First-principles data

At the r²SCAN level, orthorhombic LiB6O9F (Pna2_1) shows a convex hull distance ΔE_hull of 0.0 meV per atom, a cohesive energy (E_coh) of 6.46 eV/atom and a mass per unit volume of 2.21 g cm⁻³.

According to r²SCAN, tetragonal GdNi2Si2 (I4/mmm) has a Ni–Si nearest-neighbor distance of 2.29 Å and a Gd–Si nearest-neighbor distance of 3.06 Å.